First-principles data

crystal & space group & case & method & remark & Voronoi spin population of the atom [electrons] \\
\hline
m-HfO$_{2}$ & - & In replacing Hf adjacent to Y replacing Hf (InHf–YHf), charge -1, spin 1/2, about C1 symmetry, nucleus: Hf with 7 O at 2.06 to 2.16 Å, 2.1 Å from the atom with the most spin & PBEsol on HSE06 geometries & this charge is never the stable one & -0.014 \\
4H-SiC & P6$_{3}$mc & Cl replacing C adjacent to vanadium replacing Si, 4H polytype, charge +1, spin 3/2, on the quasi-cubic site of C and the quasi-cubic site of Si, about Cs symmetry, nucleus: Si with 4 C at 1.85 to 1.93 Å, 2.69 Å from the atom with the most spin & PBEsol on HSE06 geometries & - & 0.026 \\
ordered Hf$_{0.5}$Zr$_{0.5}$O$_{2}$ & Pc & N replacing O adjacent to Ta replacing Hf (NO–TaHf), polar orthorhombic phase, Hf and Zr in alternate (001) planes, charge +1, spin 1/2, on the O site with 2 Hf and 1 Zr at a mean 2.11 Å, about C1 symmetry, nucleus: Zr with 6 O at 2.03 to 2.26 Å and 1 N at 2.28 Å, 2.28 Å from the atom with the most spin & r2SCAN on HSE06 geometries & this charge is never the stable one & -0.008 \\
c-Si & - & Al substitutional adjacent to a Te substitutional (AlSi–TeSi), charge 0, spin 1/2, about C3v symmetry, nucleus: Si with 4 Si at 2.35 to 2.36 Å, 5.77 Å from the atom with the most spin, mean of 3 alike & PBEsol on HSE06 geometries & the cell is far too small for this state & 0.004 \\